## EuCdZnP2 (P3m1, trigonal)
PBEsol results
volume per atom: 20.5 Å³/atom